DFT results

crystal; symmetry; system; functional; computed band gap [eV]
PdFeP; P4/nmm, No. 129; (100) surface plane, slab thickness = 10.8 Å; PBEsol+DMFT; 0.0